Computed values

amorphous InGaZnO4 generated with a cooling rate of 270 K/ps, O atom (bonded to 2 In and 1 Ga; 3.17 Å from the defect) at an O vacancy holding one H (charge +1; as H on metal; the missing O was bonded to 2 In and 2 Zn; nearest metals In at 1.9 Å, In at 2.4 Å, Zn at 2.8 Å, Zn at 2.8 Å and Zn at 3.0 Å) by r²SCAN (remark: not checked against measurements; a learned potential made the glass; without the cell's charged background, about 0.2 eV higher per unit of positive charge; with the core hole its sign may differ) → initial-state O 1s binding-energy shift (relative to its element's mean in the defect-free film) 0.30 eV, initial-state O 1s binding-energy shift (relative to the same atom without the defect) 0.07 eV